the gas-phase ligand exchange HfI4 + BCl3 → HfClI3 + BCl2I; PW6B95-D3(BJ)//ωB97X-D3(BJ) (remark: not checked against measurements); ΔH$_{rxn}$ at 298 K 15.0 kJ/mol
gas-phase oxidative addition Mo(EtCp)2 + Si2H6 → Mo(EtCp)2(SiH3)2; PBE0-D3(BJ)//ωB97X-D3(BJ) (remark: the same calculation in ωB97M-V missed its lab check on transition metals' reaction enthalpies); ΔH$_{rxn}$ at 298 K -182.9 kJ/mol